Simulation summary

BaGdNa4Si8 (Ima2, no. 46) / PBE+U / net moment 0.57 μB/atom
Mn2O7SiW (Cm, no. 8) / GGA-PBEsol / net moment 0.91 μB/atom
Se8Ti2VW (Cmm2, no. 35) / DFT-LDA / net moment 0.02 μB/atom
Fe2IrNi5 (I4/mmm), at 8 GPa / GGA-PBE / net moment 1.15 μB/atom
O24VZr11 (Pmm2, no. 25), +1% biaxial strain in the (001) plane / GGA-PBE / net moment 0.03 μB/atom
dysprosium oxide telluride (I4/mmm, no. 139) / GGA-PBE (remark: doubtful: the run may have ended in a false, metastable or unconverged electronic or spin state) / net moment 1.98 μB/atom
CaO6PbRu2 (I-42m, no. 121) / GGA-PBE / net moment 0.34 μB/atom
CoNiV4O12 (C2) / r2SCAN meta-GGA / net moment 0.06 μB/atom